DFT results

Within hybrid DFT (HSE06), CsMgPO4·6H2O (P63mc) is found to have a calculated band gap of 6.81 eV.